Simulation summary

## Ga2NAs (R3m), at 12 GPa
r2SCAN results
volume change: -9.210 %

## AgMnInS3 (P1), +2% biaxial strain in the (001) plane, other dimensions held
SevenNet-l3i5 (machine-learned potential) results
highest Gamma-point phonon wavenumber of the calculated cell: 293.7 cm⁻¹
strain energy per atom: 6.885 meV atom⁻¹
average in-plane stress (tensile positive): 2.206 GPa

## Cu2SnTe3 (Imm2)
MN15-L results
DOS near E_F (about ±0.2 eV): 0.066 states/eV per atom

## CdPb3Se2STe (Cm), on the lattice of CdHg3Se2STe
HSE12 results
computed electronic band gap: 1.28 eV

## ordered Zn0.5Cd0.5O (P4/mmm), +3.6% uniaxial strain along [001], other dimensions held
HSE06 results
remark: doubtful
computed electronic band gap: 0.79 eV

## TiAgAl3 (P3m1)
optB86b-vdW results
volume: 18.1 Å^3/atom

## In7P3As4 (R3m)
r2SCAN results
lowest q = 0 optical phonon frequency ν_opt (minus sign if imaginary): 27.26 cm⁻¹
directionally averaged lattice thermal conductivity κ_L at 300 K: 21.74 W/(m K)
300 K lattice thermal conductivity (LTC) transverse to the c axis: 23.30 W/(m K)
Tr(κ_L)/3 at 300 K with zero isotopic mass variance: 21.79 W/(m K)

## Hf3TaC (Pm-3m)
MACE-MPA-0 (machine-learned potential) results
lowest q = 0 optical phonon frequency ν_opt (minus sign if imaginary): 26.10 cm⁻¹

## PtAlSi (F-43m)
r2SCAN results
lowest q = 0 optical phonon frequency ν_opt (minus sign if imaginary): 246.4 cm⁻¹

## CaAg2In (P4/mmm)
r2SCAN results
ρ_calc: 6.917 g cm⁻³
average nearest-neighbor distance ⟨d_NN⟩: 3.101 Å
lattice constant a: 4.670 Å
c-axis lattice parameter: 4.080 Å
mean distance between the silver site and the 12 closest atoms: 3.168 Å

## Hf4SnC2Se (P-6m2)
PBEsol results
remark: doubtful
phonon contribution to the c-axis resistivity at 300 K: 54.20 μΩ-cm

## K2TlTaSe4 (I-42m)
r2SCAN results
remark: doubtful
hole conductivity effective mass (directional harmonic mean): 1.076 mₑ

## BaAl3Si (I4mm)
PET-MAD-S 1.6 (machine-learned potential) results
lowest q = 0 optical phonon frequency ν_opt (minus sign if imaginary): 120.7 cm⁻¹

## Li2HgSiSe2Te2 (Fmm2), +3.6% shear strain between [010] and [100]
mBJ results
computed electronic band gap: 1.22 eV

## SnPbSi (Imm2)
r2SCAN results
ρ_calc: 6.234 g cm⁻³
average nearest-neighbor distance ⟨d_NN⟩: 2.677 Å
lattice constant a: 4.354 Å
b: 4.471 Å
c-axis lattice parameter: 19.37 Å
mean distance between the lead site and the 4 closest atoms: 2.824 Å

## Zn2GaBiO6 (R3)
Hartree-Fock+SOC results
volume: 10.8 Å^3/atom

## Ca2AgAl7 (P4mm)
LDA (VWN) results
DOS near E_F (about ±0.2 eV): 0.230 states/eV per atom

## Ag3SF2 (C2/m)
HSE06 results
computed electronic band gap: 0.00 eV

## ZrRuZn2 (P4/mmm), on the lattice of ZrRuAu2
PBEsol+DMFT results
maximum PM-phase persistent d-shell moment: 0.113 μ_B
largest equal-time local magnetic moment of any d shell: 1.470 μ_B
quasiparticle mass enhancement: 1.088

## ordered Mg0.2Cd0.8Te0.4S0.6 (Cm)
PBEsol results
hole conductivity effective mass (directional harmonic mean): 0.280 mₑ
highest Gamma-point phonon wavenumber of the calculated cell: 339.9 cm⁻¹
energy of mixing ΔE_mix (reference states: MgCd4Te5 and MgCd4S5, both in space group Imm2): 33.21 meV atom⁻¹

## NiCuGe (Amm2)
r2SCAN results
volume: 13.9 Å^3/atom

## Rb2KInBr4 (P2/m), +1% uniaxial strain along [001]
r2SCAN results
lowest q = 0 optical phonon frequency ν_opt (minus sign if imaginary): 25.17 cm⁻¹
relative permittivity ε_r (electronic contribution, averaged over directions): 2.930
n_∞ (orientational average): 1.712

## CsKBr2 (R-3m), at 1 GPa
BLYP+D3 results
volume: 42.4 Å^3/atom

## ordered In0.4Ga0.6P0.8Sb0.2 (R3m)
PET-MAD-S 1.6 (machine-learned potential) results
E_f: -0.35 eV per atom